Relaxed structures from a DFT study of these cases:
- (cyclopentadienyl)tris(dimethylamido)hafnium adsorbed on a full inhibitor layer of (dimethylamino)dimethyl(octyl)silane (bound by SiMe2(nOct)(NMe2) → SiC12H28N* + ½ H2; 1.9 per nm²) on bare Ru(0001)
- the reaction HfCp(NMe2)3 → C11H22HfN3* + H* (by C-H scission; HfCp(NMe2)3 = (cyclopentadienyl)tris(dimethylamido)hafnium) at a full inhibitor layer of (dimethylamino)dimethyl(octyl)silane (bound by SiMe2(nOct)(NMe2) → SiC12H28N* + ½ H2; 1.9 per nm²) on bare Ru(0001)
- the reaction HfCp(NMe2)3 → Hf(C5H5)(NMe2)2* + NMe2* (HfCp(NMe2)3 = (cyclopentadienyl)tris(dimethylamido)hafnium) at a full inhibitor layer of (dimethylamino)dimethyl(octyl)silane (bound by SiMe2(nOct)(NMe2) → SiC12H28N* + ½ H2; 1.9 per nm²) on bare Ru(0001)
- the reaction [C12H28NSi]* + HfCp(NMe2)3 → NMe2* + [C12H28NSi]Hf(C5H5)(NMe2)2* (HfCp(NMe2)3 = (cyclopentadienyl)tris(dimethylamido)hafnium) at a full inhibitor layer of (dimethylamino)dimethyl(octyl)silane (bound by SiMe2(nOct)(NMe2) → SiC12H28N* + ½ H2; 1.9 per nm²) on bare Ru(0001)
- (cyclopentadienyl)tris(dimethylamido)hafnium adsorbed on a full inhibitor layer of (dimethylamino)dimethyl(octyl)silane (bound by SiMe2(nOct)(NMe2) → SiC12H28N* + ½ H2; 1.9 per nm²), less one molecule per cell, on bare Ru(0001)
- the reaction HfCp(NMe2)3 → C11H22HfN3* + H* (by C-H scission; HfCp(NMe2)3 = (cyclopentadienyl)tris(dimethylamido)hafnium) at a full inhibitor layer of (dimethylamino)dimethyl(octyl)silane (bound by SiMe2(nOct)(NMe2) → SiC12H28N* + ½ H2; 1.9 per nm²), less one molecule per cell, on bare Ru(0001)
- the reaction HfCp(NMe2)3 → Hf(C5H5)(NMe2)2* + NMe2* (HfCp(NMe2)3 = (cyclopentadienyl)tris(dimethylamido)hafnium) at a full inhibitor layer of (dimethylamino)dimethyl(octyl)silane (bound by SiMe2(nOct)(NMe2) → SiC12H28N* + ½ H2; 1.9 per nm²), less one molecule per cell, on bare Ru(0001)
- the reaction [C11H26NSi]* + HfCp(NMe2)3 → NMe2* + [C11H26NSi]Hf(C5H5)(NMe2)2* (HfCp(NMe2)3 = (cyclopentadienyl)tris(dimethylamido)hafnium) at a full inhibitor layer of (dimethylamino)dimethyl(octyl)silane (bound by SiMe2(nOct)(NMe2) → SiC12H28N* + ½ H2; 1.9 per nm²), less one molecule per cell, on bare Ru(0001)

They can include metastable forms and reference structures, such as a clean host or a free molecule. Learned potentials proposed many of the starting structures, and made any amorphous part.

A slab (C47H107HfN6Ru100Si3), relaxed in r2SCAN+rVV10 with the first 50 atoms held:
264
Lattice="13.485 0 0 -6.7425 11.6784 0 0 0 32.5" pbc="T T F"
Ru 0 1.557 6
Ru 2.697 1.557 6
Ru 5.394 1.557 6
Ru 8.091 1.557 6
Ru 10.788 1.557 6
Ru -1.349 3.893 6
Ru 1.348 3.893 6
Ru 4.045 3.893 6
Ru 6.742 3.893 6
Ru 9.439 3.893 6
Ru -2.697 6.229 6
Ru 0 6.229 6
Ru 2.697 6.229 6
Ru 5.394 6.229 6
Ru 8.091 6.229 6
Ru -4.046 8.564 6
Ru -1.349 8.564 6
Ru 1.348 8.564 6
Ru 4.045 8.564 6
Ru 6.742 8.564 6
Ru -5.394 10.9 6
Ru -2.697 10.9 6
Ru 0 10.9 6
Ru 2.697 10.9 6
Ru 5.394 10.9 6
Ru 1.348 0.779 8.126
Ru 4.045 0.779 8.126
Ru 6.742 0.779 8.126
Ru 9.439 0.779 8.126
Ru 12.136 0.779 8.126
Ru 0 3.114 8.126
Ru 2.697 3.114 8.126
Ru 5.394 3.114 8.126
Ru 8.091 3.114 8.126
Ru 10.788 3.114 8.126
Ru -1.349 5.45 8.126
Ru 1.348 5.45 8.126
Ru 4.045 5.45 8.126
Ru 6.742 5.45 8.126
Ru 9.439 5.45 8.126
Ru -2.697 7.786 8.126
Ru 0 7.786 8.126
Ru 2.697 7.786 8.126
Ru 5.394 7.786 8.126
Ru 8.091 7.786 8.126
Ru -4.046 10.121 8.126
Ru -1.349 10.121 8.126
Ru 1.348 10.121 8.126
Ru 4.045 10.121 8.126
Ru 6.742 10.121 8.126
Ru 5.392 1.564 10.208
Ru 10.784 1.554 10.24
Ru 1.34 3.896 10.244
Ru -0.001 6.209 10.239
Ru 2.699 6.226 10.225
Ru 8.091 6.22 10.246
Ru 6.735 8.548 10.209
Ru -4.043 8.568 10.243
Ru 1.363 8.558 10.227
Ru 4.06 8.558 10.221
Ru -5.397 10.912 10.249
Ru 2.707 10.905 10.23
Ru 5.389 10.897 10.242
Ru -0.004 1.567 10.258
Ru 2.717 1.56 10.27
Ru 8.104 1.552 10.283
Ru -1.337 3.902 10.256
Ru 4.014 3.888 10.253
Ru 6.742 3.884 10.263
Ru 9.431 3.894 10.251
Ru -2.704 6.227 10.261
Ru 5.394 6.228 10.26
Ru -1.357 8.575 10.255
Ru -2.689 10.924 10.277
Ru -0.03 10.905 10.268
Ru 1.344 0.767 12.285
Ru 6.768 0.777 12.338
Ru 12.164 0.77 12.252
Ru 2.686 3.143 12.312
Ru 8.14 3.111 12.297
Ru 10.754 3.112 12.276
Ru 5.371 3.189 12.342
Ru -1.398 5.437 12.301
Ru 4.062 5.399 12.301
Ru 9.448 5.428 12.286
Ru 2.658 7.739 12.3
Ru -2.712 7.766 12.283
Ru 0.031 7.778 12.282
Ru 5.413 7.799 12.331
Ru 8.084 7.802 12.278
Ru -4.087 10.146 12.27
Ru 1.333 10.121 12.255
Ru 3.999 10.129 12.316
Ru 6.741 10.112 12.292
Ru 9.5 0.736 12.389
Ru -0.021 3.081 12.383
Ru 6.738 5.421 12.391
Ru -1.394 10.07 12.404
Ru 4.009 0.754 12.59
Ru 1.336 5.447 12.554
C 5.46 1.697 13.687
C 1.466 7.085 13.824
H 6.538 1.018 14.019
H 0.406 7.604 14.039
C 6.699 8.365 14.015
H 7.843 8.152 14.11
N 3.33 11.051 14.141
H 1.271 10.504 14.202
H -2.103 7.79 14.337
H 6.631 9.413 14.394
H -3.626 8.745 14.457
N -0.17 3.007 14.608
H 8.795 4.649 14.618
Si 0.489 4.725 14.643
H 5.335 11.482 14.62
H 5.349 2.08 14.697
H 11.277 3.56 14.707
H -1.865 5.733 14.692
N -1.843 9.864 14.684
H 0.366 0.988 14.802
H 11.581 1.831 14.792
N 6.915 5.589 14.79
H 3.859 6.466 14.787
C -2.613 8.635 14.849
C 2.216 10.397 14.783
Si -2.872 11.419 14.758
H 1.722 2.112 14.87
H 8.886 6.398 14.882
H 1.826 7.103 14.859
H 2.406 9.339 15.001
C 4.422 11.031 15.025
C -1.526 2.805 15.111
H 6.726 3.532 15.113
H 5.193 4.408 15.128
H -5.207 10.35 15.084
C 0.682 1.971 15.175
C 8.339 5.493 15.159
Si 6.179 7.148 15.31
H -0.044 8.964 15.319
C 6.238 4.455 15.434
C -1.002 5.664 15.371
H 4.637 10.038 15.448
H 2.707 5.029 15.646
H -0.715 6.685 15.623
C 4.365 6.948 15.625
C -0.71 9.782 15.604
H -0.15 10.709 15.601
H 9.167 2.683 15.713
H 3.911 7.938 15.731
C -4.446 10.849 15.683
H 1.965 10.904 15.736
H -2.681 8.333 15.905
H 10.933 0.02 16
H 3.937 2.622 16.027
H 1.848 0.063 16.123
C 1.758 4.724 16.087
H 5.716 0.758 16.198
H -1.548 2.854 16.212
H 8.452 5.315 16.235
C 4.642 0.586 16.323
H 8.656 1.118 16.318
H 0.627 1.973 16.277
H -1.356 5.185 16.287
H 1.925 3.699 16.424
H 6.309 4.532 16.531
H 4.182 6.392 16.548
H -4.15 10.2 16.514
C 8.806 2.174 16.615
H -1.063 9.589 16.63
H -4.641 8.158 16.676
C 4.015 1.881 16.834
H 7.811 2.557 16.874
C 6.772 7.678 17.045
H 0.95 6.517 17.052
H 6.366 8.703 17.094
H -2.185 11.512 17.121
H 2.984 1.7 17.163
H 10.391 4.237 17.284
C 1.445 5.577 17.325
H 6.655 11.479 17.347
C 8.235 7.73 17.476
H 8.619 6.716 17.63
N 9.739 2.29 17.735
H 5.848 2.595 17.687
H 4.393 4.564 17.679
H 1.335 9.06 17.72
H 2.38 5.873 17.821
H 6.189 7.112 17.786
H -0.358 4.537 17.9
Hf 10.323 0.411 17.955
C 4.803 2.483 17.998
C 9.969 3.658 18.116
H 3.042 9.18 18.13
H -0.152 11.017 18.135
C 12.783 0.023 18.209
H -0.585 2.244 18.366
H 9.031 4.145 18.411
C 0.595 4.841 18.352
H -3.046 9.294 18.419
C 2.043 9.525 18.421
N 1.948 10.973 18.37
C 4.266 3.824 18.477
H 3.185 3.741 18.625
H 1.106 3.907 18.624
H -5.449 9.523 18.644
H 7.313 0.846 18.713
C 12.538 1.304 18.756
H 4.814 1.77 18.832
H 6.687 5.106 18.826
C 8.463 8.52 18.758
C 0.634 11.437 18.774
H 5.379 9.675 18.882
H 10.659 3.706 18.957
H -3.068 7.648 19.012
C 5.369 10.747 19.024
H -4.001 11.384 19.009
C -3.547 8.629 19.134
H -0.257 6.537 19.377
H 1.824 9.133 19.425
H 6.901 3.551 19.614
C 0.319 5.634 19.621
H 7.905 8.045 19.578
C 6.41 4.527 19.719
C 4.896 4.344 19.766
H 0.411 11.139 19.809
C 11.686 1.15 19.876
H 2.513 2.028 19.852
H 4.102 0.075 20.049
H 4.434 5.307 20.02
H 1.271 5.982 20.043
C -3.727 11.596 20.049
H 8.846 5.894 20.135
C 4.691 11.44 20.05
H -1.383 4.482 20.252
H 1.221 1.031 20.52
C 2.303 1.182 20.51
H 11.308 1.946 20.502
H 4.648 3.663 20.59
C -3.307 9.118 20.563
C -0.423 4.814 20.669
H -2.231 9.272 20.714
H 4.081 10.996 20.822
H 0.153 3.903 20.869
H -5.137 10.22 20.895
C -4.056 10.398 20.931
H 8.927 4.346 20.977
C 6.947 5.232 20.96
C 8.466 5.338 20.997
H 6.505 6.234 21.016
H -3.606 8.325 21.258
H 2.609 1.461 21.523
H -1.237 6.483 21.741
H 6.597 4.698 21.851
H 8.812 5.848 21.898
C -0.69 5.56 21.969
H -3.829 10.653 21.973
H 0.265 5.868 22.412
H -2.445 4.464 22.553
H -0.592 2.779 22.667
C -1.481 4.746 22.991
C -0.754 3.496 23.475
H 0.226 3.751 23.887
H -1.714 5.382 23.851
H -1.321 2.986 24.256

A slab (C35H79HfN5Ru100Si2), relaxed in r2SCAN+rVV10 with the first 50 atoms held:
222
Lattice="13.485 0 0 -6.7425 11.6784 0 0 0 30" pbc="T T F"
Ru 0 1.557 6
Ru 2.697 1.557 6
Ru 5.394 1.557 6
Ru 8.091 1.557 6
Ru 10.788 1.557 6
Ru -1.349 3.893 6
Ru 1.348 3.893 6
Ru 4.045 3.893 6
Ru 6.742 3.893 6
Ru 9.439 3.893 6
Ru -2.697 6.229 6
Ru 0 6.229 6
Ru 2.697 6.229 6
Ru 5.394 6.229 6
Ru 8.091 6.229 6
Ru -4.046 8.564 6
Ru -1.349 8.564 6
Ru 1.348 8.564 6
Ru 4.045 8.564 6
Ru 6.742 8.564 6
Ru -5.394 10.9 6
Ru -2.697 10.9 6
Ru 0 10.9 6
Ru 2.697 10.9 6
Ru 5.394 10.9 6
Ru 1.348 0.779 8.126
Ru 4.045 0.779 8.126
Ru 6.742 0.779 8.126
Ru 9.439 0.779 8.126
Ru 12.136 0.779 8.126
Ru 0 3.114 8.126
Ru 2.697 3.114 8.126
Ru 5.394 3.114 8.126
Ru 8.091 3.114 8.126
Ru 10.788 3.114 8.126
Ru -1.349 5.45 8.126
Ru 1.348 5.45 8.126
Ru 4.045 5.45 8.126
Ru 6.742 5.45 8.126
Ru 9.439 5.45 8.126
Ru -2.697 7.786 8.126
Ru 0 7.786 8.126
Ru 2.697 7.786 8.126
Ru 5.394 7.786 8.126
Ru 8.091 7.786 8.126
Ru -4.046 10.121 8.126
Ru -1.349 10.121 8.126
Ru 1.348 10.121 8.126
Ru 4.045 10.121 8.126
Ru 6.742 10.121 8.126
Ru 2.696 1.545 10.237
Ru 5.389 1.547 10.24
Ru -0.004 1.564 10.248
Ru 8.094 1.564 10.245
Ru 10.786 1.56 10.238
Ru 4.038 3.904 10.25
Ru 2.701 6.218 10.203
Ru 6.748 8.565 10.24
Ru -2.693 10.889 10.248
Ru 2.702 10.902 10.241
Ru -1.343 3.901 10.255
Ru 1.346 3.913 10.286
Ru 6.739 3.896 10.258
Ru 9.438 3.896 10.255
Ru -2.701 6.236 10.264
Ru 0.013 6.225 10.278
Ru 5.385 6.229 10.251
Ru 8.091 6.226 10.253
Ru -4.044 8.568 10.259
Ru -1.349 8.574 10.256
Ru 1.341 8.56 10.253
Ru 4.045 8.566 10.258
Ru -5.396 10.902 10.258
Ru -0.003 10.9 10.253
Ru 5.395 10.898 10.257
Ru 12.127 0.733 12.282
Ru 1.329 0.77 12.279
Ru 4.056 0.815 12.308
Ru 6.782 0.801 12.268
Ru 9.455 0.776 12.287
Ru 2.696 3.091 12.284
Ru 5.394 3.107 12.306
Ru 8.103 3.12 12.312
Ru 10.746 3.102 12.282
Ru 6.729 5.459 12.312
Ru 9.402 5.469 12.297
Ru -2.716 7.794 12.287
Ru -0.017 7.823 12.3
Ru 2.706 7.802 12.337
Ru 5.442 7.805 12.295
Ru 8.083 7.771 12.3
Ru -4.063 10.119 12.316
Ru 1.378 10.12 12.28
Ru 4.048 10.137 12.303
Ru 6.735 10.115 12.295
Ru -0.021 3.065 12.37
Ru 4.122 5.428 12.374
Ru -1.379 5.494 12.369
Ru -1.306 10.135 12.398
Ru 1.321 5.439 12.522
C 2.808 6.202 13.726
H 2.752 7.406 14.046
H -2.272 5.845 14.217
C 4.459 1.437 14.311
H -4.061 9.787 14.434
H 5.442 1.896 14.532
Si 0.191 4.791 14.521
N -0.206 2.987 14.554
H 11.152 3.106 14.583
H 7.141 0.236 14.673
H 3.716 2.129 14.727
H 3.052 5.859 14.736
H 1.027 10.254 14.678
N -1.091 10.386 14.703
H 0.717 1.118 14.787
H 11.828 1.483 14.851
H 1.811 2.511 14.915
H 8.184 2.959 14.87
H 6.389 4.538 14.979
C -1.479 5.594 14.971
H -0.387 8.429 14.963
C 11.976 2.551 15.058
H -2.15 8.589 15.051
H 5.816 8.772 15.14
H 4.309 9.644 15.058
C 0.235 10.909 15.077
H -4.859 11.204 15.143
C 0.816 2.144 15.17
C -3.985 10.56 15.229
C -1.207 9.058 15.329
Si -2.388 11.524 15.266
H 8.447 6.156 15.442
H -1.248 6.547 15.443
H -3.832 7.435 15.542
H -2.004 4.964 15.695
H 6.195 11.123 15.691
H 7.947 7.82 15.802
C 5.073 9.285 15.765
H 1.609 7.078 15.937
C 8.063 2.797 15.964
H 2.138 4.532 16.05
C 8.722 7.058 15.991
H 7.352 1.963 16.077
H 11.9 2.712 16.145
C 6.332 4.431 16.078
H 4.198 7.373 16.147
C 1.141 4.976 16.165
H -4.09 9.986 16.156
H 0.351 10.945 16.17
H 0.71 2.123 16.263
H 5.511 3.72 16.287
H 9.035 2.481 16.353
H -1.132 9.123 16.426
C 5.735 10.476 16.442
H 6.043 5.41 16.476
N 7.6 3.991 16.618
H 2.428 9.023 16.607
C 1.287 6.39 16.727
C 4.433 8.28 16.716
H 3.192 1.902 16.91
H 0.626 4.349 16.905
H 5.022 11.081 17.008
C 4.605 0.274 17.096
H 0.312 6.76 17.067
H 6.522 10.15 17.131
H 5.501 0.893 17.228
N 8.885 6.788 17.41
C 3.166 8.8 17.389
H 2.481 0.416 17.5
H 5.164 7.978 17.481
C 3.372 1.052 17.581
H 3.207 5.96 17.58
H -1.999 11.056 17.715
H -3.291 8.406 17.756
C 2.271 6.44 17.893
H 3.375 9.754 17.883
H -1.202 4.113 18.033
H -5.005 8.782 18.003
C -4.244 7.992 18.124
Hf 8.41 4.973 18.205
H -1.998 5.692 18.177
H 10.929 2.065 18.331
C 2.567 7.842 18.421
N 10.217 4.051 18.468
C -1.971 4.679 18.584
H 2.052 3.188 18.67
H 5.272 4.979 18.749
H 1.879 5.821 18.709
H 1.644 8.278 18.823
H 9.263 2.221 18.893
C 10.254 2.684 18.943
C 3.455 1.598 19.001
H 4.326 2.257 19.076
H 1.324 1.697 19.241
H -4.124 7.802 19.191
H 3.259 7.757 19.268
C 2.187 2.36 19.38
C 6.156 5.035 19.366
H 6.529 7.225 19.509
H -1.63 4.732 19.631
H 3.622 0.777 19.71
H 6.605 2.89 19.778
C 6.815 6.217 19.772
C 6.857 3.932 19.917
H 10.606 2.612 19.985
H 3.239 4.71 20.279
C 7.924 5.846 20.57
C 7.946 4.435 20.661
C 2.172 2.92 20.8
H 1.197 3.387 20.986
H 4.253 3.467 20.969
H 8.626 6.519 21.039
C 3.271 3.94 21.061
H 8.678 3.847 21.195
H 2.258 2.096 21.521
H 4.243 6.428 21.878
C 3.187 4.615 22.423
H 2.211 5.103 22.529
H 5.284 5.166 22.518
C 4.302 5.633 22.626
H 3.232 3.852 23.208
H 4.254 6.097 23.613

A slab (C35H79HfN5Ru100Si2), relaxed in r2SCAN+rVV10 with the first 50 atoms held:
222
Lattice="13.485 0 0 -6.7425 11.6784 0 0 0 30" pbc="T T F"
Ru 0 1.557 6
Ru 2.697 1.557 6
Ru 5.394 1.557 6
Ru 8.091 1.557 6
Ru 10.788 1.557 6
Ru -1.349 3.893 6
Ru 1.348 3.893 6
Ru 4.045 3.893 6
Ru 6.742 3.893 6
Ru 9.439 3.893 6
Ru -2.697 6.229 6
Ru 0 6.229 6
Ru 2.697 6.229 6
Ru 5.394 6.229 6
Ru 8.091 6.229 6
Ru -4.046 8.564 6
Ru -1.349 8.564 6
Ru 1.348 8.564 6
Ru 4.045 8.564 6
Ru 6.742 8.564 6
Ru -5.394 10.9 6
Ru -2.697 10.9 6
Ru 0 10.9 6
Ru 2.697 10.9 6
Ru 5.394 10.9 6
Ru 1.348 0.779 8.126
Ru 4.045 0.779 8.126
Ru 6.742 0.779 8.126
Ru 9.439 0.779 8.126
Ru 12.136 0.779 8.126
Ru 0 3.114 8.126
Ru 2.697 3.114 8.126
Ru 5.394 3.114 8.126
Ru 8.091 3.114 8.126
Ru 10.788 3.114 8.126
Ru -1.349 5.45 8.126
Ru 1.348 5.45 8.126
Ru 4.045 5.45 8.126
Ru 6.742 5.45 8.126
Ru 9.439 5.45 8.126
Ru -2.697 7.786 8.126
Ru 0 7.786 8.126
Ru 2.697 7.786 8.126
Ru 5.394 7.786 8.126
Ru 8.091 7.786 8.126
Ru -4.046 10.121 8.126
Ru -1.349 10.121 8.126
Ru 1.348 10.121 8.126
Ru 4.045 10.121 8.126
Ru 6.742 10.121 8.126
Ru 2.691 1.549 10.226
Ru 5.383 1.549 10.227
Ru -0.004 1.559 10.245
Ru 10.784 1.557 10.244
Ru 2.701 6.22 10.201
Ru -1.349 8.569 10.249
Ru 6.749 8.565 10.242
Ru 2.704 10.903 10.245
Ru 8.095 1.559 10.255
Ru -1.343 3.897 10.253
Ru 1.346 3.913 10.272
Ru 4.032 3.901 10.253
Ru 6.738 3.891 10.256
Ru 9.438 3.896 10.254
Ru -2.701 6.231 10.265
Ru 0.015 6.221 10.277
Ru 5.389 6.232 10.253
Ru 8.092 6.225 10.253
Ru -4.043 8.567 10.257
Ru 1.344 8.559 10.253
Ru 4.047 8.565 10.258
Ru -5.394 10.901 10.255
Ru -2.689 10.893 10.256
Ru 0.003 10.906 10.262
Ru 5.397 10.897 10.258
Ru 12.123 0.739 12.285
Ru 1.357 0.761 12.275
Ru 4.061 0.788 12.329
Ru 6.726 0.819 12.305
Ru 9.462 0.775 12.293
Ru 2.705 3.093 12.281
Ru 5.362 3.133 12.301
Ru 8.123 3.127 12.317
Ru 10.752 3.095 12.278
Ru 6.73 5.458 12.313
Ru 9.407 5.472 12.297
Ru -2.721 7.79 12.286
Ru -0.012 7.802 12.288
Ru 2.709 7.802 12.334
Ru 5.444 7.811 12.295
Ru 8.091 7.773 12.305
Ru -4.06 10.117 12.306
Ru 1.387 10.125 12.287
Ru 4.058 10.135 12.302
Ru 6.748 10.115 12.298
Ru -0.001 3.058 12.359
Ru 4.119 5.427 12.371
Ru -1.374 5.476 12.37
Ru -1.287 10.092 12.386
Ru 1.331 5.436 12.527
C 2.816 6.205 13.73
H 2.76 7.416 14.041
C 5.149 1.187 14.123
H 6.288 1.087 14.208
H -2.258 5.825 14.2
N -0.043 2.962 14.543
Si 0.215 4.787 14.528
H -3.935 9.922 14.535
H 4.971 2.179 14.576
H 1.093 9.633 14.585
H 1.012 1.162 14.73
H 11.324 2.888 14.685
H 8.29 3.312 14.686
H 3.053 5.874 14.747
N -0.965 10.129 14.698
H 2.038 2.615 14.758
H 6.578 5.026 14.809
H 12.146 1.336 14.882
H -0.582 8.082 14.86
H -2.304 8.493 14.873
H 4.61 9.217 14.904
H 0.779 11.362 14.865
C -1.514 5.468 14.964
C 1.079 2.2 15.089
C -1.274 2.407 15.11
C 0.437 10.356 15.105
C -1.321 8.805 15.226
C -3.757 10.668 15.332
H -4.566 11.39 15.273
Si -2.064 11.451 15.254
H 6.155 8.568 15.383
H 6.285 10.983 15.46
H -2.075 4.745 15.559
H -1.345 6.35 15.581
H 7.36 2.174 15.678
C 8.058 3.021 15.743
H 8.31 7.748 15.736
H 5.514 3.973 15.754
C 6.349 4.689 15.843
H 9.027 6.134 15.809
C 5.279 9.104 15.77
H 1.608 7.113 15.93
H 2.128 4.569 16.1
H 1.052 2.196 16.187
H -1.292 2.533 16.205
H 8.994 2.67 16.186
C 1.131 5.019 16.19
H 0.558 10.182 16.183
C 5.704 10.486 16.243
C 8.96 7.09 16.335
H -3.522 7.54 16.343
H -1.299 8.792 16.329
H -3.861 10.122 16.277
H 5.986 5.569 16.387
H 4.395 7.259 16.359
N 7.517 4.129 16.474
H 2.618 8.999 16.479
H 4.845 11.124 16.47
C 1.278 6.441 16.73
C 4.587 8.237 16.814
H 0.6 4.403 16.932
C 5.158 0.262 17.021
H 6.193 0.623 16.989
H 4.163 2.199 16.992
H 0.302 6.822 17.056
H 6.326 10.433 17.143
H 2.304 0.574 17.227
C 3.278 8.817 17.336
H 3.183 6.006 17.618
C 4.276 1.343 17.673
N 8.459 6.922 17.694
H 5.273 8.055 17.654
H -1.576 11.05 17.666
H 7.705 8.888 17.759
H 3.463 9.797 17.787
H -1.444 4.521 17.89
C 2.254 6.517 17.903
C 2.895 0.858 18.102
H 0.14 1.574 18.102
H 10.921 2.347 18.185
Hf 8.133 4.988 18.228
H -2.372 6.009 18.155
C 8.345 8.207 18.34
H 2.19 2.869 18.397
N 10.022 4.243 18.448
C 2.576 7.935 18.373
H -4.157 8.699 18.431
C -2.224 4.988 18.511
H 4.788 1.74 18.558
H 5.042 4.329 18.611
H 1.846 5.941 18.741
H 1.649 8.427 18.693
H -3.732 11.621 18.694
H 9.281 2.307 18.836
C 2.115 1.898 18.903
C 10.221 2.869 18.855
H 11.845 0.098 18.985
C 0.638 1.546 19.081
H -5.946 11.075 19.052
C 5.861 4.562 19.276
H 3.21 7.873 19.265
H 7.925 8.116 19.341
H -1.828 5.036 19.538
H 5.745 6.774 19.463
H 5.685 9.436 19.586
C 0.381 0.176 19.701
H 0.151 2.317 19.689
H 6.756 2.559 19.672
C 6.234 5.847 19.725
C 6.77 3.627 19.834
H 2.586 2.03 19.884
H 10.637 2.793 19.873
C 5.641 11.574 19.917
C 5.366 10.143 20.358
H 4.304 9.973 20.542
C 7.695 4.338 20.636
C 7.371 5.711 20.56
H 0.915 0.093 20.657
H 11.987 0.598 20.658
H 7.898 6.511 21.057
H 8.517 3.91 21.188
H 5.909 9.899 21.275

A slab (C24H56N2Ru100Si2), relaxed in r2SCAN+rVV10 with the first 50 atoms held:
184
Lattice="13.485 0 0 -6.7425 11.6784 0 0 0 27.5" pbc="T T F"
Ru 0 1.557 6
Ru 2.697 1.557 6
Ru 5.394 1.557 6
Ru 8.091 1.557 6
Ru 10.788 1.557 6
Ru -1.349 3.893 6
Ru 1.348 3.893 6
Ru 4.045 3.893 6
Ru 6.742 3.893 6
Ru 9.439 3.893 6
Ru -2.697 6.229 6
Ru 0 6.229 6
Ru 2.697 6.229 6
Ru 5.394 6.229 6
Ru 8.091 6.229 6
Ru -4.046 8.564 6
Ru -1.349 8.564 6
Ru 1.348 8.564 6
Ru 4.045 8.564 6
Ru 6.742 8.564 6
Ru -5.394 10.9 6
Ru -2.697 10.9 6
Ru 0 10.9 6
Ru 2.697 10.9 6
Ru 5.394 10.9 6
Ru 1.348 0.779 8.126
Ru 4.045 0.779 8.126
Ru 6.742 0.779 8.126
Ru 9.439 0.779 8.126
Ru 12.136 0.779 8.126
Ru 0 3.114 8.126
Ru 2.697 3.114 8.126
Ru 5.394 3.114 8.126
Ru 8.091 3.114 8.126
Ru 10.788 3.114 8.126
Ru -1.349 5.45 8.126
Ru 1.348 5.45 8.126
Ru 4.045 5.45 8.126
Ru 6.742 5.45 8.126
Ru 9.439 5.45 8.126
Ru -2.697 7.786 8.126
Ru 0 7.786 8.126
Ru 2.697 7.786 8.126
Ru 5.394 7.786 8.126
Ru 8.091 7.786 8.126
Ru -4.046 10.121 8.126
Ru -1.349 10.121 8.126
Ru 1.348 10.121 8.126
Ru 4.045 10.121 8.126
Ru 6.742 10.121 8.126
Ru 2.695 1.548 10.228
Ru 5.385 1.547 10.228
Ru -0.004 1.559 10.244
Ru 8.094 1.559 10.248
Ru 10.785 1.557 10.247
Ru 9.437 3.895 10.25
Ru 2.701 6.219 10.2
Ru -1.35 8.568 10.248
Ru 6.749 8.566 10.245
Ru 2.703 10.9 10.244
Ru -1.345 3.897 10.251
Ru 1.345 3.913 10.272
Ru 4.032 3.903 10.258
Ru 6.737 3.893 10.253
Ru -2.699 6.232 10.263
Ru 0.014 6.219 10.279
Ru 5.387 6.232 10.251
Ru 8.091 6.227 10.252
Ru -4.044 8.567 10.258
Ru 1.343 8.559 10.255
Ru 4.048 8.568 10.259
Ru -5.394 10.902 10.257
Ru -2.689 10.894 10.257
Ru 0.001 10.906 10.263
Ru 5.395 10.898 10.258
Ru 12.123 0.741 12.286
Ru 1.362 0.76 12.274
Ru 4.071 0.788 12.336
Ru 6.732 0.823 12.31
Ru 9.457 0.782 12.293
Ru 2.708 3.092 12.281
Ru 5.376 3.135 12.309
Ru 8.116 3.133 12.299
Ru 10.742 3.093 12.278
Ru 6.734 5.447 12.306
Ru 9.396 5.462 12.297
Ru -2.722 7.791 12.287
Ru -0.015 7.797 12.286
Ru 2.709 7.801 12.33
Ru 5.44 7.813 12.303
Ru 8.096 7.774 12.301
Ru -4.058 10.116 12.305
Ru 1.384 10.124 12.289
Ru 4.052 10.138 12.299
Ru 6.747 10.118 12.298
Ru 0.002 3.056 12.356
Ru 4.127 5.427 12.377
Ru -1.375 5.471 12.37
Ru -1.297 10.088 12.386
Ru 1.327 5.438 12.523
C 2.817 6.201 13.727
H 2.767 7.411 14.034
C 5.178 1.186 14.134
H 6.321 1.105 14.222
H -2.32 5.747 14.188
N 0.018 2.955 14.537
Si 0.196 4.79 14.519
H 1.055 9.518 14.526
H 4.992 2.179 14.583
H -3.96 10.011 14.602
H 1.178 1.215 14.677
H 2.125 2.726 14.668
H 11.401 2.734 14.744
H 3.053 5.875 14.745
N -0.979 10.094 14.692
H 5.192 8.433 14.774
H 0.81 11.261 14.823
H 12.337 1.246 14.926
C -1.562 5.411 14.946
H -0.684 8.032 14.853
H -2.387 8.512 14.9
C 1.201 2.257 15.034
C -1.155 2.323 15.148
C 0.441 10.265 15.065
H 6.792 10.312 15.096
C -1.384 8.785 15.231
Si -2.013 11.457 15.282
C -3.724 10.72 15.414
H -4.511 11.468 15.412
H -2.088 4.648 15.521
H -1.429 6.289 15.579
H 6.628 7.922 15.635
C 5.728 8.539 15.734
H 1.556 7.15 15.83
C 6.122 9.997 15.905
H 5.252 10.658 15.872
H 3 8.73 16.047
H 1.225 2.251 16.131
H 2.07 4.622 16.139
H 0.591 10.077 16.137
H -1.147 2.453 16.241
C 1.073 5.076 16.189
H -1.34 8.775 16.331
H -3.806 10.156 16.351
H 4.663 6.921 16.625
C 1.214 6.523 16.66
C 4.846 7.978 16.845
H 6.353 0.559 16.94
H 0.521 4.494 16.943
H 0.236 6.923 16.949
H 6.643 10.161 16.856
C 5.303 0.255 17.022
H 4.461 2.26 17.046
C 3.518 8.71 17.015
H 2.498 0.77 17.257
H 3.71 9.758 17.268
C 4.515 1.386 17.708
H 3.055 6.048 17.664
H -1.447 11.047 17.672
C 2.174 6.673 17.841
H 5.394 8.001 17.798
H 0.451 2.019 18.041
C 3.105 0.997 18.138
C 2.617 8.113 18.1
H 1.728 8.746 18.22
H 12.052 0.518 18.493
H 2.592 3.055 18.501
H 5.068 1.722 18.593
H 3.153 0.065 18.713
H 1.699 6.266 18.741
H -5.864 11.399 18.945
C 0.882 1.876 19.04
C 2.395 2.075 18.954
H 3.152 8.157 19.056
H 5.616 9.869 19.373
C 12.4 0.352 19.52
C 0.431 0.514 19.554
H 0.446 2.662 19.667
H 2.827 2.115 19.961
H 4.106 10.568 19.957
C 5.193 10.661 19.997
H 11.936 1.136 20.129
H 0.798 0.359 20.576
H 5.508 10.475 21.026
